DFT results

HSE06 predicts that a freestanding sheet of lead bromochloride (remark: doubtful: it includes the strain energy of another functional's geometry) has an energy of mixing from PbBr2 and PbCl2 as such sheets of 0.657 meV/atom.